DFT results

compound, system, theory, Br-C-I angle [degrees], Cl-C-H angle [degrees], Cl-C-I angle [degrees], H-C-I angle [degrees]
gaseous CHClBrI, name: bromochloroiodomethane, ωB97X-D3(BJ), 111, 108, 112, 107